Simulation summary

A surface Al atom (bonded to 3 N, and to O of the adsorbate; level with the adsorbate-free surface's top heavy atom; Al-N 1.87 to 1.90 Å, Al-adsorbate O 1.88 Å; one of 3 alike) beside intact adsorbed W(CO)6 on clean AlN(10-10) (coverage = 1.08/nm2) was studied in r2SCAN ΔSCF on r2SCAN+rVV10 geometries (remark: its lab check passed, but had no case like this; at best metastable, as a reacted form is lower; a bond of the surface opens), where its aluminum 2p3/2 core-electron binding energy shift (ΔCEBE) from the same level in the substrate equals 1.33 eV, its initial-state Al 2p3/2 chemical shift referenced to the substrate signal equals 1.17 eV and its final-state term of ΔEB(Al 2p3/2) relative to the substrate peak equals 0.16 eV.

A surface Al atom (bonded to 3 O, and to Cl of the adsorbate; 0.4 Å above the adsorbate-free surface's top heavy atom; Al-O 1.72 to 1.75 Å, Al-adsorbate Cl 2.28 Å; one of 3 alike) beside the adsorbed product of the step SiCl3* → SiCl2* + Cl* (earlier: Si2Cl6 dissociates at its bond to SiCl3; SiCl3 = trichlorosilyl) on clean α-Al2O3(0001) slab (coverage = 0.73/nm2) was studied in PBEsol ΔSCF on r2SCAN+rVV10 geometries (remark: its lab check passed, but had no case like this; the product may have lower forms), where its aluminum 2p3/2 core-electron binding energy shift (ΔCEBE) from the same level in the substrate equals -0.16 eV.